Computed values

[r2SCAN+U] monoclinic MnInTeO6 (Pc): calculated band-gap energy = 0.93 eV
[DFT-r2SCAN] cubic MgTiIrGa (F-43m): calculated band-gap energy = 1.24 eV